Calculated properties

monoclinic Y₂Ni₂Cu₂ZnCd [No. 7] (2 + 2 superlattice) was studied in r2SCAN, where its mean distance from Zn to its 6 nearest neighbours equals 2.477 Å and its mean distance from Cd to its 6 nearest neighbours equals 2.610 Å.
tetragonal Ti₂Mo₂GeSi [No. 99] was studied in r2SCAN, where its volume equals 15.1 Å³/atom.
Within LAK, orthorhombic Ag₅Sn [No. 65] is found to have a density of states within about 0.4 eV of the Fermi level of 0.310 states/eV per atom.
tetragonal SrCu₂O₂ [No. 141] was studied in RPA@r²SCAN, where its energy of formation equals -1.59 eV/atom.